At the r2SCAN+rVV10 shifted to the HSE06 gap level, CrY2K3Se6 [C2/m, no. 12] shows a theoretical onset above band gap of 0.20 eV, an onset of direct absorption at 10 per μm of 2.38 eV, a direct absorption at 589 nm of 0.00 per μm and an efficiency of an ideal solar cell 0.5 μm thick by direct absorption of 15.9 %.
According to r2SCAN shifted to the HSE06 gap with spin–orbit coupling, Mg3BiSb [P-1] has a theoretical onset above band gap of 0.36 eV, an onset of direct absorption at 10 per μm of 2.19 eV, a direct absorption at 589 nm of 7.2 per μm and an efficiency of an ideal solar cell 0.5 μm thick by direct absorption of 22.3 %.
According to r2SCAN+rVV10 shifted to the HSE06 gap, AmK2Cl8 [C2/m, no. 12] has a theoretical onset above band gap of 0.09 eV, an onset of direct absorption at 10 per μm of 4.11 eV, a direct absorption at 589 nm of 4.2 per μm and an efficiency of an ideal solar cell 0.5 μm thick by direct absorption of 22.5 %.
According to r2SCAN+rVV10 shifted to the HSE06 gap, Pa2Rb2S5 [Cmce, no. 64] has a theoretical onset above band gap of 0.01 eV, an onset of direct absorption at 10 per μm of 0.80 eV, a direct absorption at 589 nm of 5.0 per μm and an efficiency of an ideal solar cell 0.5 μm thick by direct absorption of 24.6 %.